Calculations on rhombohedral BaBiO3 in R-3 (+0.8% uniaxial strain along [0001]) with GGA-PBEsol yield a lowest optical phonon at the zone centre (negative if imaginary) of -45.03 cm⁻¹. Calculations on Ge3Sn2SeTe4 in I4mm with r²SCAN yield a lowest optical phonon at the zone centre (negative if imaginary) of -121.4 cm⁻¹. With HSE, we obtain for IrHfSb in F-43m (at the lattice parameters of TiIrSb) a lowest optical phonon at the zone centre (negative if imaginary) of 192.8 cm⁻¹. Calculations on Ga3InP3Sb in P3m1 with GGA-PBEsol yield a lowest optical phonon at the zone centre (negative if imaginary) of 40.68 cm⁻¹.